gaseous ScCl (name: scandium monochloride) was studied in ωB97M-V//ωB97X-D3(BJ) (remark: not checked against measurements; a ground state's spin is unsure; spin-contaminated), where its ionization energy (adiabatic) equals 6.47 eV, its EA_v equals 0.96 eV and its adiabatic electron affinity EA_ad equals 1.10 eV.
Within ωB97M-V//ωB97X-D3(BJ), gaseous CuI2 (name: copper diiodide) (remark: not checked against measurements; the double hybrid and the other functionals disagree; includes a large, rough spin-orbit shift; a ground state's spin is unsure) is found to have an ionization energy (adiabatic) of 8.66 eV.
Within ωB97M-V//ωB97X-D3(BJ), gaseous GaBr3 (name: gallium tribromide) (remark: not checked against measurements) is found to have an ionization energy (adiabatic) of 10.38 eV, an EA_v of 0.72 eV, an adiabatic electron affinity EA_ad of 2.04 eV and an E(neutral) − E(anion) at the anion's equilibrium geometry of 3.21 eV.
Within ωB97M-V//ωB97X-D3(BJ), gaseous SiCl3SiCl2SiCl2 (remark: not checked against measurements) is found to have an IP_ad (cation rearranges during geometry optimization) of 6.86 eV.
gaseous HfF4(CO) (name: carbonyltetrafluorohafnium) was studied in PBE0-D3(BJ)//ωB97X-D3(BJ) (remark: not checked against measurements; DFT may falsely share the charge between the ion's pieces), where its adiabatic ionization energy (cation is a weakly bound complex of fragments) equals 12.11 eV.
Within ωB97M-V//ωB97X-D3(BJ), gaseous SiMePh (name: methyl(phenyl)silicon) (remark: not checked against measurements) is found to have an ionization energy (adiabatic) of 7.45 eV.
gaseous Mn(CO)3 (name: tricarbonylmanganese) was studied in ωB97M-V//ωB97X-D3(BJ), where its ionization energy (adiabatic) equals 6.24 eV.
gaseous CoO(OH) (name: hydroxooxocobalt) was studied in r2SCAN-D4//ωB97X-D3(BJ) (remark: not checked against measurements; a ground state's spin is unsure), where its ionization energy (adiabatic) equals 10.29 eV.
gaseous Ta(OMe) (name: methoxotantalum) was studied in B2GP-PLYP-D3(BJ)//ωB97X-D3(BJ) (remark: not checked against measurements; spin-contaminated; a ground state's spin is unsure), where its ionization energy (adiabatic) equals 6.45 eV.
Within CCSD(T)//ωB97X-D3(BJ), gaseous GaHFCl (name: chlorofluorohydridogallium) (remark: not checked against measurements) is found to have an ionization energy (adiabatic) of 11.52 eV, an adiabatic electron affinity EA_ad of 1.10 eV and an E(neutral) − E(anion) at the anion's equilibrium geometry of 2.33 eV.
Within PBE0-D3(BJ)//ωB97X-D3(BJ), gaseous MoCp2Me (name: bis(cyclopentadienyl)(methyl)molybdenum) (remark: not checked against measurements; a ground state's spin is unsure) is found to have an ionization energy (adiabatic) of 5.76 eV.
gaseous PHCl2 (name: dichlorophosphine) was studied in ωB97M-V//ωB97X-D3(BJ) (remark: not checked against measurements), where its ionization energy (adiabatic) equals 9.64 eV, its adiabatic electron affinity EA_ad equals 1.25 eV and its E(neutral) − E(anion) at the anion's equilibrium geometry equals 3.75 eV.